r2SCAN predicts that RhCo2Ni3Al6 (space group P4/mmm) has a density of states within about 0.4 eV of the Fermi level of 0.366 states/eV per atom, a spin polarisation near the Fermi level of 9.86 % and a largest spin moment on one atom of 0.814 μB. rev-vdW-DF2 gives Mg$_{3}$Au$_{2}$Zn$_{2}$ (space group Cmmm) (remark: doubtful) a density of states within about 0.4 eV of the Fermi level of 0.258 states/eV per atom. r²SCAN+SOC predicts that SnGe$_{11}$ (space group C222) has a density of states within about 0.4 eV of the Fermi level of 0.027 states/eV per atom. r2SCAN gives a neutral Zn vacancy in YZnRhGe2 (space group I-4m2) (25-atom cell) a density of states within about 0.4 eV of the Fermi level of 0.499 states/eV per atom. r²SCAN+SOC predicts that Ta incorporated on the Ca sublattice in Ca$_{2}$Pd$_{3}$Ga (space group R$\bar{3}$m) (12.5% Ta doping) has a density of states within about 0.4 eV of the Fermi level of 0.475 states/eV per atom. PBEsol predicts that Co$_{2}$PtRh$_{12}$ (space group I4/m) has a density of states within about 0.4 eV of the Fermi level of 1.399 states/eV per atom, a spin polarisation near the Fermi level of -0.24 %, a highest zone-centre vibration of the computed cell of 246.9 cm⁻¹, a largest spin moment on one atom of 1.670 μB and an energy of mixing from PtRh4 and CoRh4 in the I4/m structure of 0.649 meV/atom. HISS gives Zr$_{3}$Ni$_{4}$Si$_{4}$ (space group Immm) a density of states within about 0.4 eV of the Fermi level of 0.245 states/eV per atom. r2SCAN predicts that SrLa2Sn2 (space group P4/mbm) has a density of states within about 0.4 eV of the Fermi level of 0.654 states/eV per atom. HISS predicts that Ti incorporated on the Nb sublattice in PdNb$_{2}$S$_{6}$ (space group C2/m) (1 out of 6) has a density of states within about 0.4 eV of the Fermi level of 0.111 states/eV per atom. LDA predicts that a neutral La vacancy in Ca2La4As3N2 (space group I4/mmm) (33-atom cell) has a density of states within about 0.4 eV of the Fermi level of 0.157 states/eV per atom. optB88-vdW predicts that Hf$_{4}$Ti$_{2}$Si$_{3}$Ge (space group Amm2) has a density of states within about 0.4 eV of the Fermi level of 0.799 states/eV per atom and an energy of mixing from Hf2TiSi2 and Hf2TiGe2 in the P4/mbm structure of 1.932 meV/atom. HSE06 gives neutral Ru on the Al site (next to 5 Al, 5 Cu and 1 Ru) in RuCu$_{4}$Al$_{5}$ (space group Cm) (supercell of 30 atoms) a density of states within about 0.4 eV of the Fermi level of 0.301 states/eV per atom.